Simulation summary

When H3PO4 attack on a Hf(OH)2F-OHf(OH)3 cluster representing HfO2 with Hf–O bond rupture in aqueous medium (with 3 extra explicit water molecules and 1 M etchant, route where the new group first attaches to the metal) is calculated with ωB97M-V/SMD//B3LYP-D4 (remark: this method missed its lab check; includes the metal's uptake of water; the metal may hold too few waters; forms with a further bridge, which can be much lower, were left out), the electronic energy of the product complex relative to the separated reactants is -178.4 kJ/mol.

We ran ωB97M-V/SMD//B3LYP-D4 on the H3PO4-promoted aqueous-phase hydrolysis of the Si-N linkage in the Si(OH)3-NHCH3 cluster representing SiCN (3 additional explicit water molecules, 1 M etchant, associative mechanism) (remark: this method missed its lab check) and found that its electronic energy of the product complex relative to the separated reactants is -163.0 kJ/mol.